Calculated properties

Within HSE06, a pair made of an aluminum dopant on a silicon site and fluorine at an interstitial site in 4H-SiC (on the hexagonal site of Si, net spin 0 μB at charge 0 and 1 μB at charge -1, in a metastable form at charge 0) (remark: one charge is never the lowest (negative U); from an extrapolated curve; such values missed their lab check) is found to have a relaxation energy (charge -1, from the geometry of charge 0) of 4.09 eV.